[BEEF-vdW] L12 Rh3Hf: magnetic moment per atom = 0.00 μ_B/atom